Computed values

We ran PBEsol on Ba2P (space group Fd-3m) and found that its heat of formation is -0.84 eV atom⁻¹.
We ran LDA on In2AlPAs2 (space group I-4m2) (remark: doubtful: it includes the strain energy of another functional's geometry) and found that its heat of formation is -0.28 eV atom⁻¹.